DFT results

Crystal & Symmetry & Method & Formation energy [eV per atom] \\
\hline
B4CO4 & I-4 & r²SCAN & -1.84 \\